Computed values

Crystal	Symmetry	Theory	Remark	Energy of mixing from Ir4Rh3 and Ir4Ag3 in the I4/mmm structure [meV/atom]
Ir4Ag2Rh	Cmcm, no. 63	hybrid DFT (HSE06)	doubtful: it includes the strain energy of another functional's geometry	144.2